According to r²SCAN, AlZn2Zr2 (Cmmm) has a W_adh with Ru(0001) (DFT, r²SCAN) of 3.83 J/m2.

According to r²SCAN, V2Ti3Ge3 (P6_3/mcm) has a W_adh with Ru(0001) (DFT, r²SCAN) of 3.91 J/m2.

At the r²SCAN level, MgZrO3 (R3c) shows a W_adh with Ru(0001) (DFT, r²SCAN) of 1.14 J/m2.